* HfZrI₄Cl₂ in C2: r2SCAN+D3(BJ) calculated band gap 0.00 eV
* Sr2SnI6 in R-3m, at 1 GPa: HSE06+D3 volume per atom 42.1 Å³/atom
* AgSn in P6/mmm: DFT (r2SCAN) E_form 0.18 eV per atom
* Pb₃MgSe₄ in R-3m, +0.75% uniaxial strain parallel to [1-100]: DFT-PBEsol (remark: doubtful: the gap is so narrow that the bands may be inverted) m_e* 0.21 m_e
* InGa5P2Sb4 in P3m1: MACE-MPA-0 (machine-learned potential) volume per atom 27.8 Å³/atom
* Y2ScAlO6 in R-3: SevenNet-l3i5 (machine-learned potential) lowest optical phonon frequency at Γ (imaginary shown as negative) 105.1 1/cm
* CdZrCu4 in F-43m: BLYP E_form -0.15 eV per atom
* Ca₂CdO₂I₂ in C2/m: LAK median ħω of optical transitions 6.929 eV